With LAK on r2SCAN geometries, we obtain for an O atom (bonded to 2 In, 1 Ga and 1 Zn at 1.95 to 2.24 Å) in a-InGaZnO₄ (low density, 4.75 g/cc) (defect-free quenched configuration #4) (remark: such values missed their lab check; a learned potential made the glass) a NQCC C_Q for ¹⁷O of 4.10 MHz.